Computed values

| formula | case | functional | remark | (+2/0) charge transition level above the VBM of amorphous Hf0.5Zr0.5O2 [eV] |
|---|---|---|---|---|
| near-interfacial V_O in an amorphous Hf0.5Zr0.5O2/SiO2 bilayer, both layers amorphous | d_int = 1.2 Å (in a-Hf0.5Zr0.5O2, from interface #1) | hybrid DFT (HSE06) | one site in one model; a nearby site is lower; a lower state of another sort isn't counted; a lower structure may be missing; this method missed its lab check | 3.94 |